Simulation summary

formula & case & theory & expectation value of S² at a separation of 1 Å & expectation value of S² at a separation of 1.1 Å & expectation value of S² at a separation of 1.2 Å & expectation value of S² at a separation of 1.3 Å & expectation value of S² at a separation of 1.4 Å & expectation value of S² at a separation of 1.5 Å \\
\hline
chlorine–potassium neutral-atom pair in isolation & lowest state identified, spin-unrestricted SCF & scalar-relativistic r2SCAN & 2.00 & 0.00 & 0.00 & 2.00 & 2.00 & 0.00 \\